Calculated properties

Compound; System; Method; Largest local magnetic moment (spin contribution) [μ_B]
cubic SrTiO₃; In on the Ti site, 25% In; mBJ; 0.132